Crystal; Symmetry; Case; Theory; Result
La3Rh2Ag2Ge4; Immm, #71; Pt at the Ag position, on 1 of 6 sublattice sites; r2SCAN; DOS near EF (about ±0.4 eV) 0.585 states/eV per atom
D022 VPd3; I4/mmm, #139; Ag at the Pd position (site 1 of 2), on 1 of 24 sublattice sites; EV93; "DOS near EF (about ±0.4 eV) 0.831 states/eV per atom; spin polarisation of the electronic states near the Fermi level 35.54 %; largest single-site spin moment (m_max) 0.897 μB"
Hf6PtBi; Pm-3, #200; neutral Bi-on-Hf antisite defect, 32-atom supercell; r2SCAN; DOS near EF (about ±0.4 eV) 0.759 states/eV per atom
TaW7; R-3m, #166; neutral vacant W site (site 3 of 3), 32-atom supercell; PBEsol; DOS near EF (about ±0.4 eV) 0.488 states/eV per atom
Sc4Pt2NiZn; R-3m; -; r2SCAN; DOS near EF (about ±0.4 eV) 0.620 states/eV per atom
LaNiO3; R-3c, #167; Hf at the Ni position, 25% Hf substitution; r²SCAN+rVV10; "DOS near EF (about ±0.4 eV) 0.088 states/eV per atom; spin polarisation of the electronic states near the Fermi level 92.26 %; M_tot per cell 4 μB; largest single-site spin moment (m_max) 1.406 μB"
beta-MoGe2; I4/mmm; Ta substituting for Ge, 1 in 18; rev-vdW-DF2; DOS near EF (about ±0.4 eV) 0.288 states/eV per atom
In9Ga2Sn; Pmmm; neutral Ga vacancy, 24-atom cell; PBEsol; DOS near EF (about ±0.4 eV) 0.448 states/eV per atom
Au3Cu; C2/m, #12; -; HISS; DOS near EF (about ±0.4 eV) 0.231 states/eV per atom
HfV3N4; Pm-3m; -; PBEsol; DOS near EF (about ±0.4 eV) 0.828 states/eV per atom
MgCu2SnSe4; P-42m, #111; I at the Se position, 6.25% I substitution; optPBE-vdW; DOS near EF (about ±0.4 eV) 0.142 states/eV per atom
Ag3ZrSe4; Fmm2, #42; -; PBEsol; DOS near EF (about ±0.4 eV) 0.631 states/eV per atom
Ra2ScPtO6; Fm-3m; Cl substituting for O, 1 in 24; OFR2; DOS near EF (about ±0.4 eV) 0.512 states/eV per atom
Ag8AlGa3; Cm, #8; -; PBEsol; "DOS near EF (about ±0.4 eV) 0.299 states/eV per atom; excess enthalpy over a mechanical mixture of Cmmm Ag2Al and Cmmm Ag2Ga 2.045 meV atom⁻¹"
PdCu2Ag6; Immm, #71; -; r2SCAN; "DOS near EF (about ±0.4 eV) 0.257 states/eV per atom; excess enthalpy over a mechanical mixture of I4/mmm PdCu8 and I4/mmm PdAg8 70.87 meV atom⁻¹"
ScAl2Si; I-4m2, #119; neutral vacant Sc site, 36-atom supercell; OFR2; DOS near EF (about ±0.4 eV) 0.366 states/eV per atom
NiAs-type AlAs; P63/mmc; Bi substituting for Al, 6.25% Bi; HSEsol; DOS near EF (about ±0.4 eV) 0.162 states/eV per atom
Ta4CuTe4Se4; I-4m2, #119; neutral B interstitial, 26-atom supercell; AM05; DOS near EF (about ±0.4 eV) 0.409 states/eV per atom
TiV2N; P4/nmm, #129; -; HSE06; DOS near EF (about ±0.4 eV) 0.560 states/eV per atom
TaW3MoN5; P3m1, #156; O at the N position (site 1 of 5), on 1 of 20 sublattice sites; GAM; DOS near EF (about ±0.4 eV) 0.433 states/eV per atom
SnSi7; P21/m, #11; Ga at the Sn position, on 1 of 8 sublattice sites; rVV10; DOS near EF (about ±0.4 eV) 0.129 states/eV per atom
Y2ScNiCu2Al3; Amm2, #38; neutral Sc-on-Y antisite defect, 36-atom supercell; r2SCAN; DOS near EF (about ±0.4 eV) 0.672 states/eV per atom
W3Pd13; Amm2, #38; Hf at the W position (next to 11 Pd and 1 W), on 1 of 6 sublattice sites; optB88-vdW; DOS near EF (about ±0.4 eV) 0.735 states/eV per atom
HfCo4Zn8; C2/m, #12; neutral vacant Zn site (14-fold site), 26-atom supercell; PBEsol; "DOS near EF (about ±0.4 eV) 0.727 states/eV per atom; spin polarisation of the electronic states near the Fermi level -30.45 %; M_tot per cell 6.59 μB; largest single-site spin moment (m_max) 0.983 μB"